Computed values

1. KTaO2 (P-6m2): r2SCAN+rVV10 cell volume per atom 12.4 Å³ per atom
2. Ge2Te3I4 (R-3m): r2SCAN+D4 effective mass of electrons 0.24 mₑ
3. cubic SnLi (Pm-3m, #221): r2SCAN+rVV10 mass per unit volume 5.28 g/cm3, E_compound − E_competing phases 24 meV/atom, cohesive energy per atom 2.87 eV per atom, DOS(E_F) 0.30 per eV per atom
4. monoclinic NaSbP2S6 (P21, #4): r2SCAN meta-GGA high-frequency dielectric constant 5.45, min ω_opt(Γ) 40 1/cm, highest phonon frequency at Γ with the non-analytical term correction 687 1/cm